- TiCrAs2 in P-6m2, no. 187: GGA-PBEsol enthalpy of formation -0.57 eV per atom
- HgNiF5 in C2/c, no. 15: r2SCAN+U cell volume per atom 13.2 Å³ per atom